Calculated properties

compound	system	theory	remark	result
amorphous In-Ga-Zn oxide (In:Ga:Zn = 1:3:2)	O atom (bonded to 3 In and 1 Ga at 1.86 to 2.26 Å), defect-free, quenched sample 1	r2SCAN with semicore states	such values missed their lab check; a learned potential made the glass	quadrupole coupling C_Q of ¹⁷O -2.90 MHz
amorphous indium-gallium oxide (3:1 In:Ga)	O atom (bonded to 2 In and 1 Ga; 3.73 Å from the defect) at interstitial H (charge -1; as a hydroxyl; nearest metals In at 2.6 Å, Ga at 2.8 Å, Ga at 2.8 Å, In at 2.9 Å and Ga at 3.0 Å)	DFT (r2SCAN)	such values missed their lab check; a learned potential made the glass; it may ionize in a larger cell; metals trap two of the electrons, and in HSE06 such forms are almost never as stable as charge +1	quadrupole coupling C_Q of ¹⁷O 5.68 MHz; field-gradient asymmetry η 0.61
amorphous InGaZnO4 of low density (5.53 g/cm³)	O atom (bonded to 3 In at 2.03 to 2.19 Å), defect-free, quenched sample 4	r2SCAN with semicore states	such values missed their lab check; a learned potential made the glass	quadrupole coupling C_Q of ¹⁷O -2.82 MHz
amorphous indium-gallium oxide (1:1 In:Ga)	O atom (bonded to 2 In and 1 Ga; 3.73 Å from the defect) at an O vacancy holding one H (charge -1; as H on metal; the missing O was bonded to 3 In and 1 Ga; nearest metals Ga at 1.7 Å, In at 1.8 Å, In at 2.5 Å, Ga at 3.6 Å and Ga at 3.7 Å)	DFT (r2SCAN)	such values missed their lab check; a learned potential made the glass; metals trap two of the electrons, and in HSE06 such forms are almost never as stable as charge +1	quadrupole coupling C_Q of ¹⁷O 3.78 MHz; field-gradient asymmetry η 0.34